First-principles data

According to B3LYP-D4/C-PCM with 12 explicit outer waters, the [SbCl2(OH)4]⁻ anion in water (oct., spin mult. 1) has a mean bond length from Sb to Cl of 2.449 Å, a mean bond length from Sb to hydroxide of 2.012 Å, a number of hydrogen bonds donated to the outer waters of 4 and a number of hydrogen bonds accepted from the outer waters of 6.
At the B3LYP-D4/C-PCM with 12 explicit outer waters level, the [SbCl6]⁻ anion in water (oct., spin mult. 1) shows a mean bond length from Sb to Cl of 2.427 Å, a number of hydrogen bonds donated to the outer waters of 0.00 and a number of hydrogen bonds accepted from the outer waters of 4.